DFT results

1. RbLi2LaCl6 (R-3): PBEsol elastic constant C33 22.18 GPa, elastic constant C44 5.36 GPa, Poisson's ratio (Hill) 0.296, polycrystalline longitudinal sound velocity 3.142 km s⁻¹, v_t (polycrystal) 1.693 km s⁻¹, Debye temperature (elastic) 181.0 K